First-principles data

Calculations on AuLaSbS (R-3m) with r²SCAN+rVV10 yield a density of 7.63 g/cm^3.
Calculations on AlBiSrS4 (P21/m) with r²SCAN+rVV10 yield a density of 4.42 g/cm^3.
With DFT-r2SCAN, we obtain for AlPtPdZr (F-43m) a density of 10.5 g/cm^3.
Calculations on Ti2PdSe6 (C2/m) with r²SCAN+rVV10 yield a density of 5.68 g/cm^3.
With DFT-r2SCAN, we obtain for CrSb2O2Se3 (I4/mmm) a density of 6.54 g/cm^3.
With r²SCAN+rVV10, we obtain for Bi3Pd4Ba2As (P-4m2) a density of 9.37 g/cm^3.
Calculations on Pt5Mg4Sc (P4/mmm) with DFT-r2SCAN (remark: elastically unstable) yield a density of 11.6 g/cm^3.
Calculations on C5H14N2O7Se2V (P21) with r²SCAN+rVV10 yield a density of 2.40 g/cm^3.